Relaxed structures from a DFT study of Co at the coincidence interface of Mo(110) with N-terminated WC-type TaN(0001)

They can include metastable forms and reference structures, such as a clean host or a free molecule. Learned potentials proposed many of the starting structures, and made any amorphous part.

A periodic cell (CoMo88N56Ta42, net moment 1.9 μB), relaxed in r2SCAN with the first 43 atoms held:
187
Lattice="0 7.7175 0 -13.6428 0 0 0.6107 1.8029 22.695" pbc="T T T"
Ta -2.503 2.002 19.205
Ta -5.38 2.527 19.199
Ta -0.578 4.255 19.222
Ta -3.467 4.739 19.202
Ta -6.343 5.292 19.223
Ta -1.54 6.986 19.209
Ta -4.421 7.488 19.194
Ta -7.311 8.058 19.226
Ta 0.396 9.234 19.241
Ta -8.296 3.112 19.259
Ta -11.268 3.704 19.316
Ta -9.288 5.874 19.284
Ta -12.262 6.477 19.276
Ta -10.272 8.638 19.3
N -6.949 1.996 20.497
N -7.91 4.771 20.52
N -5.987 6.945 20.514
N -8.869 7.511 20.513
N -9.873 2.564 20.58
N -13.005 3.226 20.629
N -2.207 3.646 20.614
N -5.044 4.138 20.58
N -0.305 5.943 20.621
N -3.147 6.373 20.606
N -12.034 8.201 20.637
N -1.248 8.647 20.626
N -4.09 9.1 20.596
N -10.993 5.407 20.696
Mo -2.553 1.939 22.058
Mo -5.4 2.187 22.071
Mo -0.736 4.326 22.074
Mo -3.5 4.634 22.053
Mo -12.505 6.724 22.143
Mo -1.613 6.983 22.061
Mo -4.436 7.294 22.051
Mo 0.211 9.377 22.099
Mo -10.798 1.793 22.237
Mo -8.129 2.03 22.219
Mo -9.119 4.539 22.16
Mo -6.352 4.677 22.176
Mo -9.86 7.12 22.222
Mo -7.203 7.239 22.205
Mo -11.783 4.179 22.285
Mo -2.378 1.406 1.633
Mo -7.858 1.487 1.625
Mo -5.1 1.488 1.614
Mo -3.278 4.014 1.612
Mo -6.014 4.062 1.609
Mo -1.462 6.511 1.644
Mo -6.923 6.638 1.628
Mo -4.192 6.615 1.605
Mo -11.497 3.932 1.749
Mo -0.56 3.913 1.68
Mo -8.785 4.031 1.659
Mo -12.417 6.472 1.738
Mo -9.682 6.585 1.741
Mo -13.323 1.319 1.759
Mo -10.592 1.398 1.766
Mo -9.658 2.699 3.943
Mo -1.499 2.736 3.912
Mo -6.943 2.754 3.886
Mo -4.217 2.759 3.862
Mo -7.842 5.306 3.894
Mo -5.123 5.336 3.87
Mo -2.404 5.315 3.889
Mo -8.748 7.86 3.933
Mo -6.041 7.914 3.88
Mo -3.31 7.895 3.877
Mo -0.587 7.863 3.934
Mo -12.411 2.702 3.97
Mo -13.313 5.277 3.951
Mo -10.568 5.27 3.957
Mo -11.491 7.84 3.97
Mo -5.136 1.446 6.091
Mo -2.397 1.469 6.109
Mo -6.042 3.998 6.075
Mo -3.301 4.039 6.099
Mo -6.947 6.563 6.11
Mo -4.22 6.602 6.094
Mo -1.498 6.617 6.133
Mo -10.585 1.415 6.168
Mo -7.872 1.425 6.165
Mo -13.323 1.454 6.168
Mo -11.48 3.983 6.181
Mo -8.762 3.976 6.162
Mo -0.59 4.039 6.157
Mo -12.408 6.583 6.171
Mo -9.664 6.552 6.152
Mo -4.199 2.798 8.277
Mo -7.883 5.157 8.338
Mo -5.136 5.288 8.297
Mo -6.057 7.803 8.35
Mo -3.305 7.988 8.33
Co -9.691 2.619 8.396
Mo -6.975 2.622 8.39
Mo -12.367 2.719 8.408
Mo -1.482 2.836 8.398
Mo -10.568 5.204 8.38
Mo -13.285 5.336 8.41
Mo -2.395 5.429 8.372
Mo -11.435 7.846 8.393
Mo -8.78 7.772 8.354
Mo -0.557 7.949 8.407
Mo -10.255 1.032 10.633
Mo -13.156 1.429 10.624
Mo -2.424 1.799 10.604
Mo -5.342 2.526 10.619
Mo -8.335 3.202 10.619
Mo -11.221 3.726 10.626
Mo -0.486 4.122 10.618
Mo -3.4 4.562 10.62
Mo -6.348 5.373 10.633
Mo -9.297 5.979 10.636
Mo -12.201 6.468 10.629
Mo -1.447 6.805 10.607
Mo -4.366 7.367 10.629
Mo -7.342 8.158 10.654
N -4.105 1.389 12.004
N -2.124 3.583 12.027
N -5.1 4.191 12.024
N -8.024 4.818 12.049
N -3.104 6.33 12.016
N -1.148 8.563 12.043
N -7.065 2.059 12.051
N -9.959 2.63 12.079
N -12.847 3.112 12.057
N -10.913 5.37 12.054
N -0.175 5.834 12.051
N -6.084 6.988 12.052
N -8.992 7.594 12.062
N -11.873 8.104 12.055
Ta -2.478 1.964 13.438
Ta -5.411 2.546 13.442
Ta -3.456 4.721 13.438
Ta -1.498 6.935 13.446
Ta -4.432 7.489 13.44
Ta -13.192 1.454 13.464
Ta -8.338 3.142 13.467
Ta -11.25 3.687 13.477
Ta -0.523 4.193 13.455
Ta -6.389 5.321 13.453
Ta -9.307 5.9 13.474
Ta -12.218 6.43 13.469
Ta -7.366 8.094 13.467
Ta -10.278 8.657 13.479
N -4.105 1.438 14.877
N -7.034 2.017 14.904
N -9.957 2.582 14.933
N -12.868 3.116 14.916
N -2.151 3.642 14.883
N -5.082 4.2 14.884
N -8.01 4.78 14.916
N -10.928 5.334 14.93
N -0.199 5.862 14.903
N -3.127 6.396 14.879
N -6.057 6.966 14.895
N -8.986 7.54 14.924
N -11.898 8.084 14.924
N -1.175 8.61 14.891
Ta -2.481 1.997 16.322
Ta -5.406 2.547 16.323
Ta -0.532 4.216 16.343
Ta -3.456 4.749 16.319
Ta -6.382 5.309 16.337
Ta -1.506 6.965 16.33
Ta -4.43 7.505 16.318
Ta -7.358 8.071 16.348
Ta -13.201 1.467 16.356
Ta -8.333 3.117 16.364
Ta -11.254 3.678 16.388
Ta -9.308 5.878 16.377
Ta -12.228 6.432 16.373
Ta -10.282 8.638 16.384
N -4.099 1.437 17.746
N -3.13 6.402 17.749
N -7.022 2.003 17.766
N -9.959 2.573 17.825
N -12.884 3.142 17.805
N -2.162 3.657 17.759
N -5.072 4.194 17.753
N -8.002 4.766 17.787
N -10.94 5.335 17.836
N -0.216 5.889 17.786
N -6.043 6.953 17.755
N -8.982 7.525 17.802
N -11.913 8.101 17.817
N -1.189 8.632 17.77

A periodic cell (CoMo88N56Ta42, net moment 1.9 μB), relaxed in r2SCAN with the first 43 atoms held:
187
Lattice="0 7.7175 0 -13.6428 0 0 0.6107 1.8029 22.695" pbc="T T T"
Ta -2.503 2.002 19.205
Ta -5.38 2.527 19.199
Ta -0.578 4.255 19.222
Ta -3.467 4.739 19.202
Ta -6.343 5.292 19.223
Ta -1.54 6.986 19.209
Ta -4.421 7.488 19.194
Ta -7.311 8.058 19.226
Ta 0.396 9.234 19.241
Ta -8.296 3.112 19.259
Ta -11.268 3.704 19.316
Ta -9.288 5.874 19.284
Ta -12.262 6.477 19.276
Ta -10.272 8.638 19.3
N -6.949 1.996 20.497
N -7.91 4.771 20.52
N -5.987 6.945 20.514
N -8.869 7.511 20.513
N -9.873 2.564 20.58
N -13.005 3.226 20.629
N -2.207 3.646 20.614
N -5.044 4.138 20.58
N -0.305 5.943 20.621
N -3.147 6.373 20.606
N -12.034 8.201 20.637
N -1.248 8.647 20.626
N -4.09 9.1 20.596
N -10.993 5.407 20.696
Mo -2.553 1.939 22.058
Mo -5.4 2.187 22.071
Mo -0.736 4.326 22.074
Mo -3.5 4.634 22.053
Mo -12.505 6.724 22.143
Mo -1.613 6.983 22.061
Mo -4.436 7.294 22.051
Mo 0.211 9.377 22.099
Mo -10.798 1.793 22.237
Mo -8.129 2.03 22.219
Mo -9.119 4.539 22.16
Mo -6.352 4.677 22.176
Mo -9.86 7.12 22.222
Mo -7.203 7.239 22.205
Mo -11.783 4.179 22.285
Mo -2.374 1.393 1.631
Mo -7.853 1.476 1.631
Mo -5.093 1.474 1.614
Mo -3.275 4.002 1.612
Mo -6.009 4.051 1.61
Mo -1.456 6.495 1.644
Mo -6.918 6.623 1.63
Mo -4.186 6.601 1.604
Mo -0.553 3.896 1.682
Mo -8.78 4.019 1.661
Mo -12.412 6.458 1.735
Mo -9.676 6.568 1.74
Mo -13.315 1.303 1.758
Mo -10.585 1.38 1.765
Mo -11.49 3.915 1.751
Mo -9.648 2.67 3.944
Mo -6.932 2.724 3.885
Mo -4.217 2.734 3.871
Mo -1.493 2.71 3.912
Mo -13.311 5.252 3.942
Mo -7.832 5.273 3.905
Mo -5.117 5.305 3.876
Mo -2.396 5.287 3.885
Mo -8.735 7.828 3.94
Mo -0.577 7.836 3.93
Mo -6.023 7.881 3.867
Mo -3.3 7.863 3.875
Mo -12.399 2.675 3.973
Mo -10.561 5.243 3.957
Mo -11.473 7.811 3.981
Mo -7.824 1.361 6.139
Mo -5.124 1.394 6.078
Mo -2.386 1.427 6.102
Mo -6.056 3.97 6.114
Mo -3.298 3.994 6.106
Mo -6.932 6.506 6.145
Mo -4.215 6.552 6.089
Mo -1.483 6.572 6.129
Mo -13.312 1.418 6.169
Mo -10.563 1.372 6.171
Mo -8.752 3.933 6.154
Mo -11.486 3.96 6.169
Mo -0.578 4.001 6.155
Mo -12.397 6.545 6.174
Mo -9.636 6.493 6.171
Mo -4.201 2.712 8.274
Mo -5.137 5.189 8.338
Mo -3.288 7.919 8.302
Mo -9.623 2.596 8.358
Mo -6.943 2.563 8.353
Mo -12.351 2.674 8.413
Mo -1.475 2.795 8.392
Co -7.858 5.08 8.384
Mo -10.525 5.172 8.389
Mo -13.28 5.291 8.417
Mo -2.385 5.379 8.359
Mo -8.742 7.674 8.367
Mo -6.046 7.709 8.368
Mo -11.438 7.775 8.402
Mo -0.55 7.911 8.405
Mo -10.278 1.049 10.63
Mo -13.167 1.423 10.626
Mo -2.447 1.807 10.608
Mo -5.365 2.612 10.624
Mo -8.334 3.275 10.63
Mo -11.24 3.748 10.636
Mo -0.492 4.104 10.614
Mo -3.417 4.613 10.625
Mo -6.401 5.42 10.612
Mo -9.304 6.012 10.62
Mo -12.21 6.452 10.633
Mo -1.462 6.805 10.607
Mo -4.369 7.443 10.625
Mo -7.366 8.208 10.644
N -4.127 1.432 12.007
N -2.143 3.601 12.023
N -5.126 4.248 12.025
N -3.124 6.356 12.01
N -6.098 7.024 12.042
N -1.162 8.575 12.037
N -7.069 2.096 12.062
N -9.955 2.65 12.059
N -12.86 3.114 12.062
N -8.042 4.861 12.075
N -10.922 5.387 12.06
N -0.188 5.841 12.052
N -8.997 7.617 12.053
N -11.889 8.111 12.061
Ta -2.49 1.982 13.437
Ta -5.424 2.577 13.444
Ta -3.467 4.745 13.438
Ta -6.402 5.352 13.449
Ta -1.51 6.948 13.445
Ta -4.444 7.517 13.437
Ta -13.203 1.464 13.464
Ta -8.345 3.167 13.471
Ta -11.258 3.701 13.478
Ta -0.534 4.203 13.454
Ta -9.318 5.923 13.473
Ta -12.23 6.442 13.472
Ta -7.373 8.12 13.463
Ta -10.287 8.673 13.475
N -4.113 1.455 14.877
N -7.042 2.036 14.905
N -9.964 2.595 14.93
N -12.876 3.125 14.915
N -2.16 3.655 14.882
N -5.091 4.221 14.885
N -8.018 4.799 14.919
N -10.935 5.345 14.931
N -0.208 5.872 14.902
N -3.136 6.411 14.877
N -6.065 6.986 14.893
N -8.993 7.557 14.924
N -11.905 8.094 14.924
N -1.184 8.621 14.89
Ta -2.487 2.006 16.321
Ta -5.411 2.56 16.324
Ta -0.537 4.224 16.342
Ta -3.461 4.76 16.319
Ta -6.388 5.321 16.337
Ta -1.512 6.973 16.329
Ta -4.435 7.517 16.317
Ta -7.363 8.084 16.348
Ta 0.436 1.475 16.356
Ta -8.339 3.129 16.365
Ta -11.26 3.687 16.387
Ta -9.313 5.888 16.377
Ta -12.233 6.44 16.373
Ta -10.287 8.648 16.383
N -4.102 1.443 17.746
N -3.133 6.407 17.749
N -7.025 2.009 17.766
N -9.962 2.578 17.826
N -12.887 3.146 17.805
N -2.165 3.662 17.759
N -5.075 4.2 17.753
N -8.005 4.773 17.787
N -10.942 5.34 17.837
N -0.219 5.893 17.785
N -6.046 6.96 17.755
N -8.986 7.531 17.802
N -11.916 8.105 17.817
N -1.192 8.636 17.769

A periodic cell (CoMo88N56Ta42, net moment 2.1 μB), relaxed in r2SCAN with the first 43 atoms held:
187
Lattice="0 7.7175 0 -13.6428 0 0 0.6107 1.8029 22.695" pbc="T T T"
Ta -2.503 2.002 19.205
Ta -5.38 2.527 19.199
Ta -0.578 4.255 19.222
Ta -3.467 4.739 19.202
Ta -6.343 5.292 19.223
Ta -1.54 6.986 19.209
Ta -4.421 7.488 19.194
Ta -7.311 8.058 19.226
Ta 0.396 9.234 19.241
Ta -8.296 3.112 19.259
Ta -11.268 3.704 19.316
Ta -9.288 5.874 19.284
Ta -12.262 6.477 19.276
Ta -10.272 8.638 19.3
N -6.949 1.996 20.497
N -7.91 4.771 20.52
N -5.987 6.945 20.514
N -8.869 7.511 20.513
N -9.873 2.564 20.58
N -13.005 3.226 20.629
N -2.207 3.646 20.614
N -5.044 4.138 20.58
N -0.305 5.943 20.621
N -3.147 6.373 20.606
N -12.034 8.201 20.637
N -1.248 8.647 20.626
N -4.09 9.1 20.596
N -10.993 5.407 20.696
Mo -2.553 1.939 22.058
Mo -5.4 2.187 22.071
Mo -0.736 4.326 22.074
Mo -3.5 4.634 22.053
Mo -12.505 6.724 22.143
Mo -1.613 6.983 22.061
Mo -4.436 7.294 22.051
Mo 0.211 9.377 22.099
Mo -10.798 1.793 22.237
Mo -8.129 2.03 22.219
Mo -9.119 4.539 22.16
Mo -6.352 4.677 22.176
Mo -9.86 7.12 22.222
Mo -7.203 7.239 22.205
Mo -11.783 4.179 22.285
Mo -2.385 1.433 1.637
Mo -7.86 1.506 1.624
Mo -5.098 1.51 1.614
Mo -3.283 4.041 1.617
Mo -6.012 4.083 1.607
Mo -1.469 6.538 1.644
Mo -4.191 6.638 1.605
Mo -6.923 6.657 1.626
Mo -0.567 3.937 1.684
Mo -11.502 3.953 1.749
Mo -8.787 4.049 1.657
Mo -12.425 6.495 1.741
Mo -9.683 6.602 1.737
Mo -13.329 1.343 1.762
Mo -10.595 1.42 1.764
Mo -9.654 2.745 3.94
Mo -6.937 2.806 3.88
Mo -4.22 2.813 3.865
Mo -1.509 2.782 3.923
Mo -13.33 5.323 3.947
Mo -10.574 5.314 3.95
Mo -7.839 5.351 3.89
Mo -5.128 5.392 3.875
Mo -2.417 5.367 3.906
Mo -8.745 7.909 3.93
Mo -3.314 7.943 3.886
Mo -0.599 7.909 3.941
Mo -6.032 7.963 3.869
Mo -12.417 2.744 3.971
Mo -11.493 7.881 3.969
Mo -7.824 1.48 6.133
Mo -5.128 1.545 6.093
Mo -2.418 1.547 6.131
Mo -8.751 4.054 6.129
Mo -6.036 4.093 6.091
Mo -3.319 4.123 6.118
Mo -9.663 6.618 6.144
Mo -6.939 6.658 6.127
Mo -4.241 6.71 6.123
Mo -13.336 1.505 6.171
Mo -10.583 1.473 6.154
Mo -11.505 4.051 6.158
Mo -0.603 4.095 6.167
Mo -12.42 6.633 6.167
Mo -1.509 6.679 6.152
Mo -9.677 2.702 8.336
Mo -4.24 2.931 8.327
Mo -5.144 5.495 8.308
Co -6.02 8.026 8.271
Mo -12.38 2.748 8.403
Mo -6.971 2.77 8.356
Mo -1.493 2.887 8.411
Mo -10.571 5.28 8.357
Mo -7.857 5.316 8.355
Mo -13.3 5.363 8.415
Mo -2.42 5.5 8.389
Mo -11.483 7.861 8.378
Mo -8.746 7.87 8.363
Mo -0.577 7.986 8.412
Mo -3.338 8.088 8.361
Mo -10.252 1.007 10.632
Mo -13.164 1.436 10.632
Mo -2.423 1.779 10.599
Mo -5.33 2.378 10.623
Mo -8.309 3.168 10.648
Mo -11.22 3.745 10.637
Mo -0.476 4.126 10.624
Mo -3.373 4.492 10.606
Mo -6.295 5.215 10.646
Mo -9.278 5.957 10.646
Mo -12.189 6.456 10.632
Mo -1.449 6.806 10.614
Mo -4.397 7.222 10.593
Mo -7.297 8.069 10.603
N -4.077 1.329 12.015
N -7.054 1.989 12.039
N -2.11 3.557 12.044
N -5.065 4.094 12.01
N -3.098 6.298 12.017
N -6.065 6.897 12.036
N -1.144 8.543 12.048
N -9.95 2.604 12.065
N -12.838 3.103 12.061
N -8.026 4.781 12.068
N -10.908 5.357 12.066
N -0.168 5.823 12.056
N -8.972 7.569 12.054
N -11.872 8.093 12.06
Ta -2.468 1.937 13.44
Ta -5.4 2.492 13.441
Ta -3.445 4.686 13.437
Ta -1.491 6.913 13.448
Ta -4.423 7.444 13.433
Ta -13.184 1.437 13.465
Ta -8.328 3.107 13.471
Ta -11.241 3.669 13.479
Ta -0.515 4.176 13.459
Ta -6.378 5.272 13.455
Ta -9.297 5.876 13.477
Ta -12.212 6.416 13.473
Ta -7.35 8.051 13.452
Ta -10.268 8.634 13.475
N -4.096 1.408 14.875
N -7.026 1.984 14.9
N -9.95 2.562 14.931
N -12.862 3.101 14.919
N -2.144 3.621 14.885
N -5.073 4.168 14.881
N -8.002 4.753 14.916
N -10.921 5.318 14.932
N -0.193 5.847 14.906
N -3.121 6.371 14.877
N -6.051 6.935 14.889
N -8.975 7.519 14.922
N -11.891 8.07 14.925
N -1.168 8.591 14.894
Ta -2.477 1.982 16.323
Ta -5.401 2.527 16.323
Ta -0.527 4.204 16.344
Ta -3.451 4.732 16.319
Ta -6.377 5.289 16.337
Ta -1.502 6.951 16.331
Ta -4.425 7.486 16.316
Ta -7.352 8.053 16.345
Ta -13.196 1.456 16.357
Ta -8.328 3.1 16.364
Ta -11.249 3.666 16.388
Ta -9.303 5.863 16.377
Ta -12.223 6.421 16.374
Ta -10.277 8.625 16.382
N -4.097 1.427 17.746
N -3.128 6.393 17.749
N -7.019 1.993 17.764
N -9.956 2.565 17.825
N -12.881 3.136 17.805
N -2.16 3.649 17.76
N -5.07 4.184 17.753
N -7.999 4.757 17.787
N -10.937 5.328 17.837
N -0.213 5.883 17.786
N -6.041 6.943 17.754
N -8.979 7.516 17.801
N -11.91 8.094 17.817
N -1.187 8.625 17.77

A periodic cell (CoMo88N56Ta42, net moment 2 μB), relaxed in r2SCAN with the first 43 atoms held:
187
Lattice="0 7.7175 0 -13.6428 0 0 0.6107 1.8029 22.695" pbc="T T T"
Ta -2.503 2.002 19.205
Ta -5.38 2.527 19.199
Ta -0.578 4.255 19.222
Ta -3.467 4.739 19.202
Ta -6.343 5.292 19.223
Ta -1.54 6.986 19.209
Ta -4.421 7.488 19.194
Ta -7.311 8.058 19.226
Ta 0.396 9.234 19.241
Ta -8.296 3.112 19.259
Ta -11.268 3.704 19.316
Ta -9.288 5.874 19.284
Ta -12.262 6.477 19.276
Ta -10.272 8.638 19.3
N -6.949 1.996 20.497
N -7.91 4.771 20.52
N -5.987 6.945 20.514
N -8.869 7.511 20.513
N -9.873 2.564 20.58
N -13.005 3.226 20.629
N -2.207 3.646 20.614
N -5.044 4.138 20.58
N -0.305 5.943 20.621
N -3.147 6.373 20.606
N -12.034 8.201 20.637
N -1.248 8.647 20.626
N -4.09 9.1 20.596
N -10.993 5.407 20.696
Mo -2.553 1.939 22.058
Mo -5.4 2.187 22.071
Mo -0.736 4.326 22.074
Mo -3.5 4.634 22.053
Mo -12.505 6.724 22.143
Mo -1.613 6.983 22.061
Mo -4.436 7.294 22.051
Mo 0.211 9.377 22.099
Mo -10.798 1.793 22.237
Mo -8.129 2.03 22.219
Mo -9.119 4.539 22.16
Mo -6.352 4.677 22.176
Mo -9.86 7.12 22.222
Mo -7.203 7.239 22.205
Mo -11.783 4.179 22.285
Mo -2.377 1.407 1.633
Mo -7.856 1.486 1.624
Mo -5.094 1.488 1.611
Mo -3.276 4.015 1.611
Mo -6.011 4.063 1.606
Mo -1.461 6.512 1.643
Mo -6.921 6.637 1.626
Mo -4.187 6.614 1.603
Mo -11.498 3.932 1.749
Mo -0.559 3.913 1.68
Mo -8.785 4.03 1.657
Mo -12.419 6.474 1.736
Mo -9.682 6.583 1.737
Mo -13.322 1.32 1.759
Mo -10.592 1.399 1.763
Mo -9.656 2.702 3.936
Mo -1.498 2.736 3.913
Mo -6.937 2.757 3.879
Mo -4.212 2.762 3.859
Mo -13.319 5.282 3.947
Mo -7.84 5.305 3.895
Mo -5.115 5.338 3.865
Mo -2.397 5.314 3.89
Mo -8.748 7.861 3.925
Mo -6.027 7.912 3.868
Mo -3.304 7.894 3.876
Mo -0.588 7.866 3.932
Mo -12.412 2.705 3.97
Mo -10.572 5.271 3.951
Mo -11.49 7.841 3.973
Mo -7.838 1.412 6.125
Mo -5.123 1.448 6.081
Mo -2.396 1.474 6.114
Mo -8.761 3.989 6.147
Mo -6.034 4.006 6.075
Mo -3.296 4.044 6.102
Mo -9.668 6.554 6.148
Mo -6.933 6.57 6.095
Mo -4.21 6.604 6.094
Mo -1.492 6.621 6.142
Mo -10.582 1.42 6.152
Mo -13.323 1.455 6.177
Mo -11.495 4.002 6.171
Mo -0.585 4.038 6.164
Mo -12.415 6.59 6.175
Mo -4.203 2.807 8.286
Mo -7.867 5.196 8.341
Mo -5.122 5.31 8.297
Mo -8.778 7.759 8.33
Mo -6.048 7.814 8.344
Mo -3.304 7.999 8.337
Mo -9.665 2.62 8.352
Mo -6.958 2.641 8.357
Mo -12.368 2.709 8.419
Mo -1.478 2.849 8.407
Mo -10.589 5.224 8.411
Mo -13.288 5.335 8.428
Mo -2.387 5.435 8.379
Mo -11.466 7.812 8.409
Mo -0.573 7.962 8.43
Mo -10.292 1.032 10.638
Mo -13.154 1.434 10.641
Mo -2.426 1.8 10.611
Mo -5.342 2.513 10.631
Mo -11.217 3.748 10.649
Mo -0.466 4.135 10.616
Mo -3.4 4.567 10.626
Mo -6.342 5.359 10.639
Mo -9.294 5.97 10.642
Co -12.154 6.428 10.631
Mo -1.447 6.805 10.627
Mo -4.368 7.364 10.632
Mo -8.326 3.222 10.656
Mo -7.356 8.164 10.653
N -4.102 1.383 12.009
N -2.131 3.581 12.037
N -5.099 4.186 12.023
N -3.113 6.331 12.018
N -6.089 6.987 12.048
N -1.147 8.558 12.041
N -7.06 2.054 12.063
N -9.943 2.63 12.07
N -12.85 3.121 12.065
N -8.02 4.827 12.069
N -10.885 5.343 12.096
N -0.22 5.826 12.09
N -8.997 7.594 12.062
N -11.874 8.14 12.089
Ta -2.478 1.964 13.442
Ta -5.411 2.543 13.449
Ta -3.459 4.717 13.443
Ta -12.221 6.43 13.426
Ta -4.435 7.487 13.444
Ta -13.188 1.456 13.466
Ta -8.333 3.14 13.48
Ta -11.243 3.695 13.482
Ta -0.528 4.194 13.459
Ta -6.39 5.32 13.46
Ta -9.309 5.899 13.479
Ta -1.501 6.93 13.45
Ta -7.366 8.093 13.469
Ta -10.283 8.658 13.479
N -4.106 1.436 14.881
N -7.032 2.014 14.91
N -9.956 2.582 14.937
N -12.869 3.116 14.922
N -2.153 3.641 14.888
N -5.083 4.199 14.888
N -8.009 4.78 14.923
N -10.931 5.338 14.928
N -0.198 5.863 14.902
N -3.129 6.394 14.882
N -6.059 6.965 14.898
N -8.985 7.541 14.931
N -11.899 8.081 14.92
N -1.176 8.61 14.897
Ta -2.481 1.996 16.324
Ta -5.406 2.546 16.327
Ta -0.531 4.217 16.343
Ta -3.456 4.748 16.322
Ta -6.383 5.308 16.341
Ta -1.506 6.964 16.331
Ta -4.43 7.504 16.32
Ta -13.201 1.467 16.356
Ta -8.334 3.117 16.368
Ta -11.255 3.679 16.388
Ta -9.31 5.879 16.378
Ta -12.229 6.433 16.364
Ta -7.359 8.07 16.351
Ta -10.283 8.638 16.383
N -4.099 1.437 17.748
N -7.022 2.002 17.768
N -9.96 2.573 17.827
N -12.884 3.142 17.807
N -2.162 3.656 17.761
N -5.072 4.194 17.756
N -8.002 4.767 17.789
N -10.941 5.336 17.837
N -0.215 5.889 17.786
N -3.13 6.401 17.751
N -6.043 6.952 17.757
N -8.983 7.525 17.803
N -11.914 8.099 17.816
N -1.189 8.631 17.772
